Task: estimate the RPBE//rev-vdW-DF2 result for the reaction Pt(CH3)2(CO)2(g) → Pt(s) + 2 CO(g) + 2 CH3(g) (remark: this method missed its lab check, putting depositions too far uphill).
Answer: reaction energy from total electronic energies 4.05 eV, ΔrG at 200 °C, pi = 1 bar for every gas 1.74 eV, ΔrG at 300 °C, pi = 1 bar for every gas 1.33 eV and ΔrG at 400 °C, pi = 1 bar for every gas 0.92 eV

Q: What does r2SCAN+rVV10 give for an antipolar o-ZrO2 (100) film (Pbca, freestanding, 6 cation layers thick) (indexed using lattice parameters 10.1, 5.3 and 5.1 Å, applied biaxial strain of -3%, nothing adsorbed) (remark: not checked against measurements; the k-mesh can miss a band edge)?
A: The ionisation energy (mean of both faces) is 7.67 eV, the mean of the top- and bottom-surface EAs is 3.74 eV and the computed bandgap energy (counting any surface states) is 3.94 eV.

Q: What does CCSD(T)//ωB97X-D3(BJ) give for the gas-phase reaction HN(CH3)2 + cyclo[NHSiH2NHSiH2] → CH3N(CH3)SiH2NHSiH2NH2 (second reactant: a molecular model of a silazane ring of two Si; surface modeled: silicon nitride) (remark: not checked against measurements; a structure keeps a stray imaginary mode)?
A: The H(TS) − H(separated reactants) at 298 K on the singlet (S = 0) surface is 31.9 kJ/mol.

Q: What does DD-PBE0 + transition-state theory with r2SCAN prefactors give for interstitial hydrogen in amorphous indium gallium zinc oxide (In:Ga:Zn = 1:1:4) (mean across samples) (remark: a learned potential made the glass; the activation energy is too high, to judge by measurements)?
A: The log10 D (cm²/s) at 100 °C, q = +1 is -17.2, the log10 D (cm²/s) at 200 °C, q = +1 is -13.7, the log10 D (cm²/s) at 300 °C, q = +1 is -11.5 and the log10 D (cm²/s) at 400 °C, q = +1 is -10.0.

Task: estimate the DFT (PBEsol) result for the Σ29 (520)[001] symmetric tilt grain boundary in CsCl-type RuAl (remark: not checked against measurements; a lower structure may exist).
Answer: W_sep (work of separation) 3.95 J/m^2

Task: estimate the ωB97M-V//PBE0-D3(BJ) result for the gas-phase reaction Al(C2H5)2Cp → Al(C2H5)2 + Cp (remark: not checked against measurements).
Answer: ΔH_rxn at 298 K 352.5 kJ/mol

Task: estimate the r2SCAN-D4//ωB97X-D3(BJ) result for the gas-phase electron-impact dissociative ionization e + MgI(NH2) → Mg(NH2)⁺ + I + 2e (remark: not checked against measurements).
Answer: thermochemical threshold at 0 K 10.65 eV

Q: What does HSE06 on r2SCAN geometries give for InP (F-43m) with 6.25% of the In atoms replaced by Si (1.2×10²¹ cm⁻³) (periodically arranged neutral impurities, cell dimensions from r2SCAN+rVV10 for the undoped crystal, no spin-orbit interaction) (remark: not checked against measurements)?
A: The number of conduction electrons per impurity atom is 1 and the computed intrinsic band gap of the host material is 1.389 eV.

Task: estimate the r2SCAN+rVV10 result for tetrakis(dimethylamido)hafnium adsorbed on a full inhibitor layer of CF3COOH (bound by CF3COOH + NH2* → C2O2F3* + NH3; 3.4 per nm²) on a-Si3N4 with 4.3 NH2/nm² and 4.3 NH/nm² (surface cell area 1.16 nm²) (remark: not checked against measurements; one patch of a glass that a learned potential made; the slab has a lower form).
Answer: molecular adsorption energy (negative if bound) -0.87 eV

Task: estimate the r2SCAN meta-GGA result for the γ-line for a rigid shift of 1/3[2-1-10] on the (01-10) plane of Ti2AlN [#194] (cut between adjacent atomic planes with a spacing of 0.86 Å) (remark: not checked against measurements).
Answer: unstable SFE with out-of-plane relaxation only 3090 mJ/m², normalized displacement at the GSFE curve maximum, with atoms relaxed only normal to the fault plane 0.5 and maximum restoring stress, relaxation along the plane normal only 33.08 GPa

Q: What does r2SCAN meta-GGA give for an O atom (bonded to 2 Ga and 1 Zn; to 2 Ga and 2 Zn without the defect; 2.88 Å from the defect) at an O vacancy holding one H (charge +1; as H on metal; the missing O was bonded to 2 Ga and 1 Zn; nearest metals Ga at 1.8 Å, Zn at 2.2 Å, Ga at 2.8 Å, Ga at 3.1 Å and Ga at 3.3 Å) in amorphous ternary oxide containing gallium and zinc in a mole ratio of 2 to 1 (remark: such values missed their lab check; a learned potential made the glass)?
A: The oxygen-17 quadrupolar coupling C_Q is 4.18 MHz and the electric field gradient asymmetry parameter is 0.75.

Q: What does HSE06 on r2SCAN geometries give for an O atom (bonded to 1 In and 2 Zn; to 2 In and 2 Zn without the defect; 2.53 Å from the defect) at interstitial H (charge -1; as H on metal; nearest metals Zn at 1.7 Å, Zn at 1.8 Å, In at 2.1 Å, Zn at 3.1 Å and Zn at 3.7 Å) in amorphous ternary oxide containing indium and zinc in a mole ratio of 1 to 2 (remark: such values missed their lab check; a learned potential made the glass; usually not the lowest form at this charge)?
A: The oxygen-17 quadrupolar coupling C_Q is 4.43 MHz.

Task: estimate the r2SCAN+rVV10 result for a surface O atom (bonded to H and Si, and to Hf of the adsorbate; donating an H bond to O; 0.5 Å below the adsorbate-free surface's top heavy atom) beside intact adsorbed HfF4 on a-SiO2 functionalized with OH at 4.1 groups/nm² (adsorbed at an areal density of 0.69/nm²) (remark: one small patch, and a learned potential made the glass; the surface is metastable, as it has a lower form).
Answer: bonded O–H distance 1.00 Å, bonded O–Si distance 1.64 Å, surface–adsorbate O–Hf bond length 2.35 Å and d(H···O) of the donated H-bond 1.60 Å

Q: What does RPBE//rev-vdW-DF2 give for the reaction Ru(C6H6)(chd)* → Ru(cyclo[CH2CHCHCHCHCH])(C6H6)* + H* on Ru(0001) precovered with 10.1 H per nm² (1.59 nm² cell, chd: 1,3-cyclohexadiene) (remark: the search may have missed a lower arrangement of the layer; any barrier to entering the layer is left out)?
A: The ETS relative to the gas-phase reactant is 1.37 eV.

Q: What does r2SCAN with semicore states give for a Zn atom (bonded to 4 O at 1.91 to 2.10 Å) in amorphous Ga-Zn oxide (Ga:Zn = 1:2) (defect-free, quenched sample 2) (remark: such values missed their lab check; a learned potential made the glass; the sign means little, as η is near 1)?
A: The ⁶⁷Zn quadrupole coupling constant (C_Q) is 22.8 MHz.

Q: What does unimolecular rate theory on r2SCAN-D4//PBE0-D3(BJ) give for gaseous Al(iPr-amd)Cl2 (10 Pa in 100 Pa of N2, iPr-amd: N,N'-diisopropylacetamidinate) (remark: the same calculation in ωB97M-V missed its lab check on main-group rates)?
A: The log10 of the upper limit to the total single-step unimolecular decomposition rate in s⁻¹ at 100 °C is -19.2, the log10 of the upper limit to the total single-step unimolecular decomposition rate in s⁻¹ at 200 °C is -11.8, the log10 of the upper limit to the total single-step unimolecular decomposition rate in s⁻¹ at 300 °C is -6.4, the log10 of the upper limit to the total single-step unimolecular decomposition rate in s⁻¹ at 400 °C is -2.5 and the conservative (lower-bound) decomposition temperature, total one-step unimolecular rate of 0.01 s⁻¹ is 415 °C.

Q: What does ωB97M-V//ωB97X-D3(BJ) give for the gas-phase dissociation tBuBr⁻ (in loosely held pieces) → CH3CBrCH3 + CH3⁻ (parent molecule: tert-butyl bromide) (remark: not checked against measurements)?
A: The ΔE of dissociation at 0 K is 4.30 eV.

Q: What does optB88-vdW on rev-vdW-DF2 geometries give for an ordered monolayer of the alkyne C20H38 (R-C≡CH → RCC* + ½ H2, R = octadecyl) on clean Cu(111) (remark: this kind of calculation missed its lab check)?
A: The molecular areal density of lowest energy per molecule (candidates 3.64, 4.55 and 5.21) is 3.64 molecules/nm².

Task: estimate the transition-state theory on PBEsol with r2SCAN+rVV10's prefactor result for a single Ru adatom on bare GaAs(110) (remark: the same calculation in r2SCAN+rVV10 missed its lab check on barriers; it lies within the top layers, so is no ordinary adatom; functionals disagree on its spin).
Answer: jump rate per path along the easiest diffusion direction at 25 °C 4.4e-11 s⁻¹, jump rate per path along the easiest diffusion direction at 100 °C 1.6e-06 s⁻¹, jump rate per path along the easiest diffusion direction at 250 °C 0.26 s⁻¹ and jump rate per path along the easiest diffusion direction at 400 °C 200 s⁻¹

Q: What does ωB97M-V//ωB97X-D3(BJ) give for gaseous TaEtCl3⁺ (rearranged, cation of: trichloro(ethyl)tantalum)?
A: The ground-state spin multiplicity (2S + 1) is 1.

Task: estimate the r2SCAN meta-GGA result for V_O in amorphous In-Ga-Zn-O (In:Ga:Zn = 1:4:1 at. ratio) (avg. over sites) (remark: a learned potential made the glass; probably too shallow; leaves out levels buried in the valence band, so may be too shallow; some of its traps are shallow in r2SCAN, and may ionise in a larger cell).
Answer: filled Kohn-Sham defect level relative to the conduction band minimum, charge 0 -1.28 eV

Q: What does rev-vdW-DF2 give for BCl2 adsorbed on Ni(111) (remark: this method missed its lab check)?
A: The formation energy relative to HCl(g), BH3(g) and H2(g) is -2.88 eV.

Task: estimate the B2GP-PLYP-D3(BJ)//ωB97X-D3(BJ) result for the gas-phase ion-pair formation e⁻ + AlMe2(dmp) → AlMe2⁻ + dmp⁺ (rearranged) + e⁻ (dmp: 3-dimethylaminopropyl) (remark: not checked against measurements).
Answer: thermochemical threshold at 0 K 8.45 eV

Task: estimate the r2SCAN-D4/SMD//B3LYP-D4 with no outer waters result for the aqueous conversion of [YF(OH)(H2O)6]⁺ (dodecahedral, singlet) to [YF(OH)(H2O)4]⁺ (octahedral, singlet) (equation balanced using liquid H2O) (remark: not checked against measurements).
Answer: standard Gibbs energy change at 25 °C 5.0 kJ/mol